Calculations on Pb substituting for Mg in MgY3O (R-3m) (1 in 7) with r2SCAN+SOC yield a N(E) within ~0.4 eV of E_F of 0.550 states/eV per atom.
Calculations on Si-site In in Nb1 Ni1 Si1 (P4/nmm, tetragonal) (on 1 of 8 sublattice sites) with N12 yield a N(E) within ~0.4 eV of E_F of 0.729 states/eV per atom.